{"formula": "ordered Cd0.75Zn0.25S0.75Te0.25", "sg": "P3m1", "case": "+3% biaxial strain in the (0001) plane", "xc": "r2SCAN", "strain energy per atom [meV per atom]": 12.19, "average in-plane stress (tensile positive) [GPa]": 2.400}
{"formula": "ordered Hg0.5Zn0.5Se0.75Te0.25", "sg": "Cm", "case": "+1.2% biaxial strain in the (001) plane", "xc": "PET-MAD-S 1.6 (machine-learned potential)", "strain energy per atom [meV per atom]": 1.517, "average in-plane stress (tensile positive) [GPa]": 0.757}
{"formula": "KMg4SbBi2", "sg": "P4/mmm", "case": "+0.8% uniaxial strain along [001]", "xc": "r2SCAN", "strain energy per atom [meV per atom]": 0.215, "tension-positive uniaxial stress [GPa]": 0.270}
{"formula": "ordered Cd0.25Zn0.75Te", "sg": "P-4m2", "case": "-0.8% biaxial strain in the (001) plane", "xc": "SevenNet-0 (machine-learned potential)", "strain energy per atom [meV per atom]": 0.507, "average in-plane stress (tensile positive) [GPa]": -0.329}
{"formula": "barium aluminate", "sg": "C2", "case": "-1.2% uniaxial strain along [001]", "xc": "PET-OMat-S (machine-learned potential)", "strain energy per atom [meV per atom]": 1.250, "tension-positive uniaxial stress [GPa]": -1.997}
{"formula": "zinc silicon nitride", "sg": "R-3m", "case": "+0.5% uniaxial strain along [11-20]", "xc": "LDA", "strain energy per atom [meV per atom]": 0.341, "tension-positive uniaxial stress [GPa]": 2.547}
{"formula": "barium lanthanum niobium oxide Ba2LaNbO6", "sg": "C2/m", "case": "-1% uniaxial strain along [010]", "xc": "r2SCAN", "strain energy per atom [meV per atom]": 0.736, "tension-positive uniaxial stress [GPa]": -1.462}
{"formula": "InAl2NP2", "sg": "Imm2", "case": "+3% biaxial strain in the (001) plane, other dimensions held", "xc": "LDA", "strain energy per atom [meV per atom]": 21.29, "average in-plane stress (tensile positive) [GPa]": 6.090}
{"formula": "ordered CaMgAu2Al0.5Ga0.5", "sg": "C222", "case": "-4.5% biaxial strain in the (010) plane, other dimensions held", "xc": "PET-OMat-S (machine-learned potential)", "strain energy per atom [meV per atom]": 38.08, "average in-plane stress (tensile positive) [GPa]": -6.876}
{"formula": "wurtzite gallium nitride", "sg": "P6_3mc", "case": "+2% biaxial strain in the (10-10) plane", "xc": "GAM", "strain energy per atom [meV per atom]": 9.468, "average in-plane stress (tensile positive) [GPa]": 6.340}
{"formula": "ordered Cs0.2K0.8H", "sg": "C2/m", "case": "-0.5% biaxial strain in the (001) plane", "xc": "MACE-MPA-0 (machine-learned potential)", "strain energy per atom [meV per atom]": 0.142, "average in-plane stress (tensile positive) [GPa]": -0.191}
{"formula": "2H-tungsten diselenide", "case": "+1% uniaxial strain along [11-20]", "xc": "rev-vdW-DF2", "strain energy per atom [meV per atom]": 0.950, "tension-positive uniaxial stress [GPa]": 1.752}